DFT results

Formula	Space group	Case	Theory	Remark	Result	observed
SrBaZr2O6	P4/mmm	-	DFT (PBEsol)	-	density 5.818 g/cm³; mean distance to the nearest neighbour 2.242 Å; lattice constant a 4.157 Å; lattice constant c 8.313 Å; mean distance from the Zr site to its 6 nearest neighbours 2.079 Å	-
scandium orthoaluminate	Cm	constrained to the InAlO3 lattice	DFT (PBEsol)	-	mean distance to the nearest neighbour 1.901 Å; mean distance from the Sc site to its first shell of neighbours 2.138 Å	-
BiSe3	R3m	-	SCAN	doubtful: it includes the strain energy of another functional's geometry	formation energy 0.21 eV/atom	-
niobium(IV) sulfide	-	nanosheet	DFT (PBE)	-	work function 5.33 eV	-
Sc2InN3	P-3m1	-	r²SCANh	-	calculated band gap 2.10 eV	-
TiTaN	Cmmm	-	MACE-MPA-0 (machine-learned potential)	-	volume 13.0 Å³/atom	-
cubic calcium titanium trioxide	-	-	DFT-LDA	-	shear modulus (Hill average) 116.8 GPa; Young's modulus (Hill average) 294.7 GPa; elastic constant C11 400.7 GPa; elastic constant C12 108.1 GPa; elastic constant C44 100.5 GPa	CaTiO3 (perovskite, Pnma): shear modulus = 104 GPa (isotropic aggregate value)
Ba2ScTaO6	P4/mmm	-	DFT (r2SCAN)	-	volume 14.0 Å³/atom	-
YScInN3	Imm2	-	SevenNet-0 (machine-learned potential)	-	lowest optical phonon at the zone centre (negative if imaginary) 120.3 cm⁻¹	-
aluminum orthoniobate	P-4m2	constrained to the GaNbO4 lattice	hybrid DFT (HSE06)	-	calculated smallest direct gap 3.571 eV	-
CoTiF6	Fm-3m	-	hybrid DFT (HSE06)	not the ground state	magnetic moment 0.38 μB/atom	-
NbW3S8	-	nanosheet, uniaxial Δa/a_0 = +1.2%, with a the shortest lattice vector	PET-MAD-S 1.6 (machine-learned potential)	-	energy relative to the unstrained cell 1.862 meV/atom; uniaxial stress, positive in tension 1.494 N/m	-